Calculated properties

Q: What does r2SCAN give for an O atom (bonded to 4 In; 2.79 Å from the defect) at an O vacancy holding one H (charge -1; as H on metal; the missing O was bonded to 4 In; nearest metals In at 2.0 Å, In at 2.2 Å, In at 2.3 Å, In at 2.4 Å and Zn at 3.3 Å) in non-crystalline In-Zn oxide of metal composition In:Zn = 5:1 (remark: such values missed their lab check; a learned potential made the glass; it may ionize in a larger cell; metals trap two of the electrons, and in HSE06 such forms are almost never as stable as charge +1)?
A: The C_Q(¹⁷O) is 2.37 MHz and the asymmetry parameter η of the electric field gradient tensor is 0.71.